First-principles data

formula; symmetry; case; theory; result
Ga3NSb2; Immm; in the In3NSb2 lattice; rev-vdW-DF2; "nearest-neighbor distance averaged over all atoms 2.491 angstrom; average nearest-neighbor distance at the 2-coordinate Ga site 2.326 angstrom"
CdSc; Pm-3m; in the ScAg lattice; GGA-PBEsol; "nearest-neighbor distance averaged over all atoms 2.928 angstrom; average nearest-neighbor distance at the 8-coordinate Cd site 2.928 angstrom"
Zr3SSe5; -; 2D slab, in the Pt3SSe5 lattice; GGA-PBE; "nearest-neighbor distance averaged over all atoms 2.641 angstrom; distance between the outermost atomic planes 3.261 angstrom; average nearest-neighbor distance at the 6-coordinate Zr site 2.668 angstrom"
SnSiC2; P3m1; [0001] axis strained by -3%, remaining dimensions unchanged; GGA-PBEsol; "nearest-neighbor distance averaged over all atoms 1.956 angstrom; shortest bond length from Sn to its first coordination sphere 2.075 angstrom; distance from tin to the furthest atom in its first coordination sphere 2.149 angstrom"
ZrHf2CN2; I4/mmm; (001) in-plane biaxial strain of -2.4%, no out-of-plane cell relaxation; GGA-PBE; "nearest-neighbor distance averaged over all atoms 2.241 angstrom; shortest bond length from C to its first coordination sphere 2.239 angstrom; distance from carbon to the furthest atom in its first coordination sphere 2.259 angstrom"
GaIn3Te4; -; 2D slab, in-plane εxx = εyy = +4.5%; GGA-PBE; "nearest-neighbor distance averaged over all atoms 2.793 angstrom; distance between the outermost atomic planes 5.354 angstrom; shortest bond length from In to its first coordination sphere 2.673 angstrom; distance from indium to the furthest atom in its first coordination sphere 2.956 angstrom"
PtSnTe4; -; 2D slab, in-plane εxx = εyy = +2.4%; GGA-PBEsol; "nearest-neighbor distance averaged over all atoms 2.741 angstrom; distance between the outermost atomic planes 3.205 angstrom; shortest bond length from Pt to its first coordination sphere 2.701 angstrom; distance from platinum to the furthest atom in its first coordination sphere 2.702 angstrom"
MoPtSe4; -; 2D slab; r²SCAN; "nearest-neighbor distance averaged over all atoms 2.534 angstrom; distance between the outermost atomic planes 3.474 angstrom; unit-cell edge length a 3.390 angstrom; cell parameter along the b axis 5.967 angstrom; average nearest-neighbor distance at the 6-coordinate Pt site 2.605 angstrom"
SnTiCaBaO6; I-4; in the BaSrTiSnO6 lattice; GGA-PBEsol; "nearest-neighbor distance averaged over all atoms 2.111 angstrom; average nearest-neighbor distance at the 12-coordinate Ca site 2.841 angstrom"
TiAl2SrO6; P4/mmm; in the SrAl2HfO6 lattice; GGA-PBEsol; "nearest-neighbor distance averaged over all atoms 1.968 angstrom; average nearest-neighbor distance at the 12-coordinate Ti site 2.481 angstrom"
GeSb2Te4; -; 2D slab; rev-vdW-DF2; "nearest-neighbor distance averaged over all atoms 2.982 angstrom; distance between the outermost atomic planes 11.11 angstrom; unit-cell edge length a 4.244 angstrom; average distance from the Te site to the atoms in its nearest-neighbour shell 3.040 angstrom"
HfCd2; Fd-3m; on the lattice of HfZn2; GGA-PBEsol; "nearest-neighbor distance averaged over all atoms 2.704 angstrom; average nearest-neighbor distance at the 6-coordinate Cd site 2.556 angstrom"